Task: estimate the rev-vdW-DF2 result for an ordered monolayer of the thiol C12H26S (R-SH → RS* + ½ H2, R = dodecyl) on (100) face of bare copper (3.94 molecules/nm², 1 per cell) (remark: not checked against measurements; without the metal adatoms that real thiolates bind).
Answer: reaction energy per molecule (from the uncoated surface and the gas, negative if favourable) -2.41 eV and reaction energy per area (from the uncoated surface and the gas, negative if favourable) -9.5 eV/nm²